Simulation summary

Formula & Case & Functional & Remark & Transition-state energy relative to the gas-phase reactant [eV] \\
\hline
the reaction Rh(Me-amd)(CO)2* → Rh(CH3NC(CH3)NCH2)(CO)2* + H* on Rh(111) precovered with 23.5 B per nm² & 1.57 nm² cell, Me-amd: N,N'-dimethylacetamidinate & optB88-vdW//rev-vdW-DF2 & the same calculation in rev-vdW-DF2 missed its lab check on clean surfaces' barriers; the layer has a lower arrangement that the search missed; the surface itself rearranges; the search may have missed a lower arrangement of the layer & -2.25 \\
the reaction Ru(C6H6)(tmm)* → Ru(CH2C(CH)CH2)(C6H6)* + H* on Ru(0001) precovered with 10.1 O per nm² & 1.59 nm² cell, tmm: trimethylenemethane & RPBE//rev-vdW-DF2 & any barrier to entering the layer is left out & 1.82 \\
the reaction MoI4* → MoI3* + I* on Mo(110) precovered with 10.7 H per nm² & 1.12 nm² cell & optB88-vdW//rev-vdW-DF2 & the same calculation in rev-vdW-DF2 missed its lab check on clean surfaces' barriers; the barrier may be too high, as the path starts above the reactants' lowest state; any barrier to entering the layer is left out & -4.65 \\